Simulation summary

compound & symmetry & case & functional & remark & result \\
\hline
dissociation of adsorbed CH$_2$CHCCH$_2$ into adsorbed CH$_2$CHCCH and H on Rh(211) & - & - & rev-vdW-DF2 & not checked against measurements & ΔE$_{rxn}$ (species adsorbed separately) -0.50 eV \\
gaseous Al(CH3CH(CH2)CH3)2(hfac) & - & 10 Pa in 100 Pa of N2, hfac: hexafluoroacetylacetonate & unimolecular rate theory on ωB97M-V//PBE0-D3(BJ) & this method missed its lab check on main-group rates; faster routes may be missing & log10 of an upper bound on the total one-step unimolecular decomposition rate in s⁻¹ at 100 °C -12.5; log10 of an upper bound on the total one-step unimolecular decomposition rate in s⁻¹ at 200 °C -5.4; log10 of an upper bound on the total one-step unimolecular decomposition rate in s⁻¹ at 300 °C -0.8; log10 of an upper bound on the total one-step unimolecular decomposition rate in s⁻¹ at 400 °C 2.4; minimum possible temperature for the overall single-step unimolecular decomposition rate to reach 0.01 s⁻¹ 270 °C \\
a-SiO$_2$ (4.1 OH/nm²) & - & reaction O-H* + MoCl5 → O-MoCl4* + HCl at a full inhibitor layer of (3-aminopropyl)triethoxysilane (bound by APTES + H* → SiC7H18NO2* + C2H6O; 1.4 per nm²), less one molecule per cell,, cell footprint 1.45 nm² & r2SCAN+rVV10 & not checked against measurements; one patch of a glass that a learned potential made; the slab has a lower form & reaction energy from the separated reactants to the adsorbed products -0.61 eV \\
clean (111) facet of Cu & - & reaction TaCl5 → TaCl4* + Cl*, cell footprint 0.88 nm² & optB88-vdW//r2SCAN+rVV10 & not checked against measurements & adsorbed-product state energy with respect to the isolated reactants (with annealing of the surface) -1.35 eV \\
the gas-phase dissociative ionization e⁻ + CHClI2 → CClI2⁺ + H + 2 e⁻ & - & - & ωB97M-V//ωB97X-D3(BJ) & - & 0 K thermochemical limit for the reaction 11.54 eV \\
aluminum nitride (AlN) & P6$_3$mc, hexagonal & wurtzite, (0001)[1$\bar{1}$00] shear at a fixed hydrostatic pressure of 4 GPa, other stress components relaxed, stress and strain relative to the hydrostatic state & DFT-r2SCAN & - & true shear stress at a shear strain of 1.4% 1.76 GPa; true shear stress at a shear strain of 3.5% 4.36 GPa; true shear stress at a shear strain of 7% 8.48 GPa; true shear stress at a shear strain of 10.5% 12.2 GPa; true shear stress at a shear strain of 14% 15.3 GPa; true shear stress at a shear strain of 17.5% 17.9 GPa \\
Ti(HCl)(NH$_2$)Cl adsorbed on the N/Ti-terminated TiN(100) surface & - & - & rev-vdW-DF2 & - & shortest interfacial Ti–N bond, adsorbate Ti to surface N 1.90 Å; d$_{min}$(Ti_ads-Ti_surf) 2.88 Å; shortest interfacial Cl–Ti bond, adsorbate Cl to surface Ti 2.66 Å; shortest interfacial N–Ti bond, adsorbate N to surface Ti 2.19 Å; maximum Ti-Cl bond length within the adsorbate 2.86 Å; intramolecular Cl–H bond length of the adsorbed species 1.32 Å \\
amorphous InGaZnO_x (In/Ga/Zn molar ratio 2/1/2) & - & O atom (bonded to 1 In, 2 Ga and 1 Zn; 2.86 Å from the defect) at an O vacancy (charge 0; the missing O was bonded to 2 Ga and 1 Zn; nearest metals Ga at 1.4 Å, Ga at 1.7 Å, Zn at 2.0 Å, Zn at 3.0 Å and In at 3.2 Å) & DFT-r2SCAN & such values missed their lab check; a learned potential made the glass & ¹⁷O QCC (C_Q) 3.89 MHz; quadrupole asymmetry parameter η 0.29 \\
monoclinic HfO2 & P21/c & Ti on Hf's site, in its lowest form at each charge & DFT-HSE06 & the supercell may bias an open shell's anisotropy; not checked against measurements & (+1/0) charge transition level above the VBM at -1.5% hydrostatic volume change 0.331 eV; (+1/0) charge transition level above the VBM at +1.5% hydrostatic volume change 0.329 eV; (+1/0) charge transition level above the VBM at -2% biaxial strain in the (001) plane 0.328 eV; (+1/0) charge transition level above the VBM at +2% biaxial strain in the (001) plane 0.354 eV; (+1/0) charge transition level above the VBM at -1% strain under uniaxial stress along [100] 0.335 eV; (+1/0) charge transition level above the VBM at +1% strain under uniaxial stress along [100] 0.313 eV \\
SiF$_3$(OH) → SiF$_2$(OH) + F (gas phase) & - & - & PBE0-D3(BJ)//ωB97X-D3(BJ) & not checked against measurements & BDE at 0 K 6.76 eV \\
Nb3Sb & Pm-3n & r2SCAN structure & r2SCAN + Boltzmann transport with a constant relaxation time & this method missed its lab check on Hall coefficients for a constant mean free path; the mean Hall coefficient's sign depends on the scattering that is assumed & ordinary R$_H$ (295 K, B → 0) -1.69 ×10⁻¹⁰ m³/C \\
an In vacancy near the interface of amorphous Al2O3 on amorphous In3GaZn2O8 & - & 2.3 Å into the amorphous In3GaZn2O8 from interface 1 & DFT-HSE06 & one site in one model; shallow levels aren't counted; the defect moves or rebonds away from this site; includes a wider rearrangement of the stack & stable charge state at the VBM of amorphous In$_3$GaZn$_2$O$_8$ 2 e; q(E$_F$ = E$_{CBM}$), a-In$_3$GaZn$_2$O$_8$ -3 e \\
a-InGaZnO$_4$ (6.9 OH/nm²) & - & Cl atom (bonded to In of the surface; accepting an H bond from O) of reacted SiMe3Cl (split into C3H9Si (on O) and Cl (on In)), adsorbate coverage of 0.86 per nm² & PBEsol ΔSCF on r2SCAN+rVV10 geometries & not checked against measurements; one small patch, and a learned potential made the glass; the surface is metastable, as it has a lower form; other products may be lower & Cl 2p3/2 core-electron binding energy (CEBE) shift referenced to Cl attached to Si in an isolated Si(CH3)3Cl molecule -1.78 eV \\
Ru2Al3 & I4/mmm & stoichiometric crystal & r2SCAN + transition-state theory with r2SCAN vibrations & this method missed its lab check on diffusion in compounds; a lower path may exist; uses lower magnetic states in which it wasn't relaxed & diffusion activation energy Q of Al in the c direction at 300 °C (net atomic transport, not tracer) 4.43 eV; log10 of the mass-transport (non-tracer) diffusion coefficient of Al along the c axis in cm²/s at 100 °C -60.2; log10 of the mass-transport (non-tracer) diffusion coefficient of Al along the c axis in cm²/s at 300 °C -39.3; log10 of the mass-transport (non-tracer) diffusion coefficient of Al along the c axis in cm²/s at 400 °C -33.5; D$_0$,c(Al), net-transport diffusivity, not tracer 0.5 cm²/s; V$_a$ of D_Al parallel to the c-axis (net-transport diffusivity, not tracer) 1.12 atomic volumes \\
one extra H2O molecule (intact or dissociated into two OH groups) in amorphous In-Ga-Zn-O (In:Ga:Zn = 3:2:1) & - & charge 0, as two hydroxyls, with O bonded to Zn at 2.08 Å, In at 2.13 Å, In at 2.25 Å, and O bonded to In at 2.13 Å, In at 2.46 Å & DFT-r2SCAN & a learned potential made the glass & ω$_{max}$ of the defect (harmonic, host fixed) 3750 cm⁻¹; average net Bader charge on that O -1.28 e \\
amorphous Si2N2O with 1.7 NH2, 3.4 OH and 3.4 NH per nm² & - & reaction N-H* + PH2(tBu) → N-PH(tBu)* + H2 (PH2(tBu) = (tert-butyl)phosphine), 1.18 nm² cell & optB88-vdW//r2SCAN+rVV10 & not checked against measurements; its edge-sharing tetrahedra may be unusually reactive; one patch of a glass that a learned potential made; the gaseous product is hardly bound there; the slab has a lower form & reaction energy from the separated reactants to the adsorbed products -0.09 eV \\
zincite (ZnO) & - & Zn-site vanadium, charge +2, spin 1/2, about Cs symmetry, nucleus: O with 1 V at 1.80 Å and 3 Zn at 2.10 to 2.17 Å, 1.8 Å from the atom with the most spin & r2SCAN on HSE06 geometries & - & e²qQ/h for ¹⁷O 0.73 MHz; Voronoi spin population of the atom 0.002 electrons \\
H_i (intralayer) in free-standing monolayer 1T-ZrS$_2$ & - & - & DFT-HSE06 & the same atoms are lower as another defect; a carrier spreads over the cell; such sites, shapes and spins missed their lab check & total magnetic moment (spin only) in charge state 0 1 μB; nearest-neighbour H–S distance in charge state 0 1.38 Å; atomic charge of H by Bader partitioning, total charge 0 -0.13 e \\
tetragonal (P42/nmc) Hf$_{0.5}$Zr$_{0.5}$O$_2$ co-doped with 12.5 at.% In and 12.5 at.% Nb (cation basis) & - & fully relaxed, single Hf$_{12}$Zr$_{12}$In$_4$Nb$_4$O$_{64}$ SQS & r2SCAN+rVV10 & not checked against measurements; the cell is held, and may deform if free & mean high-frequency relative permittivity 5.01 \\
reaction SiCl* + H* → HCl* + Si* on W(110) & - & - & r2SCAN+rVV10//rev-vdW-DF2 & not checked against measurements & ΔE$_{rxn}$ (species adsorbed separately) 1.86 eV \\
Zr-Al compound Zr$_2$Al$_3$ & Fdd2, orthorhombic & r2SCAN-optimized geometry with lattice parameters c < a < b & r2SCAN with spin–orbit coupling + Boltzmann transport with a constant relaxation time & the same calculation in r2SCAN missed its lab check on Hall coefficients for a constant mean free path; so anisotropic that a polycrystal's value can lie far from the mean & low-field ordinary Hall constant at 295 K for a field applied along the a direction (positive if hole-like) 3.74 ×10⁻¹⁰ m³/C; 295 K ordinary Hall coeff. (low field, B along b, − for electrons, + for holes) 3.06 ×10⁻¹⁰ m³/C; 295 K low-field ordinary Hall coefficient (B along c, electrons negative, holes positive) 5.04 ×10⁻¹⁰ m³/C; ordinary ⟨R$_H$⟩ (295 K, B → 0, orientation average) 3.95 ×10⁻¹⁰ m³/C \\
amorphous In-Ga-Zn oxide (In:Ga:Zn = 1:1:2) & - & In atom (bonded to 6 O; 3.76 Å from the defect) at an O vacancy holding one H (charge +1; as H on metal; the missing O was bonded to 1 In and 3 Zn; nearest metals Zn at 1.8 Å, In at 2.1 Å, Zn at 2.3 Å, Zn at 2.5 Å and Zn at 3.6 Å) & DFT-r2SCAN & not checked against measurements; a learned potential made the glass; without the cell's charged background, about 0.2 eV higher per unit of positive charge; with the core hole its sign may differ & initial-state chemical shift of the In 1s binding energy from its mean in the defect-free film 0.21 eV; initial-state In 1s core-level shift (CLS) from the same atom's binding energy in the pristine structure 0.18 eV \\
amorphous In-Ga-Zn oxide (In:Ga:Zn = 3:1:2) & - & O atom (bonded to 4 In; 3.64 Å from the defect) at interstitial H (charge +1; as a hydroxyl; nearest metals In at 2.4 Å, In at 2.6 Å, In at 2.8 Å, In at 2.9 Å and In at 3.4 Å) & LAK on r2SCAN geometries & such values missed their lab check; a learned potential made the glass & ¹⁷O QCC (C_Q) -2.32 MHz \\
otherwise H-terminated Si(001)-2×1 & - & band of the antisymmetric Ge-H stretch of GeH3 bonded to Si (4 modes per cell) at the reacting site after the step Ge2H6(g) → GeH3* + GeH3* (at the two atoms of one dimer (bare Si and bare Si)), cell covering 2.4 square nanometres & DFT-PBEsol & the product may have lower forms & average length of the bonds undergoing the stretching vibration 1.537 Å \\